Computed values

At the rVV10 level, BiO6Sr2Ta in Pmm2, #25 shows a lowest zone-centre optic mode frequency (negative when imaginary) of -60.83 cm-1.